Formula & System & Theory & Remark & C 1s XPS chemical shift vs. C bonded to H, 2 C and Hf in the free HfCp(NMe2)3 molecule [eV] \\
\hline
α-cristobalite SiO$_2$(101) surface with 2.4 OSi(CH3)3 and 2.4 OH groups per nm² & C atom (in a molecule with no bond to the surface; bonded to H, 2 C and Hf; one of 5 alike) of intact adsorbed HfCp(NMe2)3, surface coverage 0.61 nm⁻² & PBEsol ΔSCF on r2SCAN+rVV10 geometries & not checked against measurements; one of several forms of this termination & -0.76 \\